First-principles data

Compound; Case; Method; Remark; Transition level above valence band of Si0.75Ge0.25 (+1/0) [eV]; Transition level above valence band of Si0.75Ge0.25 (-1/-2) [eV]
Au on Si's site near the interface of SiO2 on Si0.75Ge0.25(001) strained to Si; 3.6 Å into the Si0.75Ge0.25 from interface 1; HSE06; "one site in one model; one charge is only metastable"; -0.13; 1.28